Calculated properties

Al SIA diffusion along the Σ3(112)[1-10] STGB of CsCl-type NiAl by RPBE (remark: not checked against measurements; the defect's lowest form includes an antisite, and might come apart) => defect segregation energy with respect to bulk NiAl (negative = bound) -1.29 eV